{"compound": "the reaction N2H4* → 2 NH2* on Mo(110) precovered with 2.3 (Cp) per nm²", "system": "1.75 nm² cell", "method": "rev-vdW-DF2", "remark": "not checked against measurements", "energy change of the surface reaction, each species adsorbed on its own [eV]": -2.84}
{"compound": "(0001) face of ruthenium with atomic oxygen adsorbed in one of every four hcp hollows (2×2 periodicity)", "system": "reaction Hf(NMe2)4 → C8H23HfN4* + H* (by C-H scission, on the surface's metal atoms; Hf(NMe2)4 = tetrakis(dimethylamido)hafnium), supercell area of 1.01 nm²", "method": "RPBE//r2SCAN+rVV10", "remark": "not checked against measurements", "reaction energy to the adsorbed products, relative to the separated reactants [eV]": 1.50}
{"compound": "amorphous SiO2 with 4.1×10¹⁴ OH/cm²", "system": "reaction Mo(CO)6 → Mo(CO)5* + CO at a full inhibitor layer of butylphosphonic acid (bound by BuPO3H2 + OH* → PC4H10O3* + H2O; 3.4 per nm²), less one molecule per cell,, supercell area of 1.45 nm²", "method": "optB88-vdW//r2SCAN+rVV10", "remark": "not checked against measurements; one patch of a glass that a learned potential made; the slab has a lower form", "reaction energy to the adsorbed products, relative to the separated reactants [eV]": 0.59, "reaction energy from the separated reactants to the separated products [eV]": 0.80}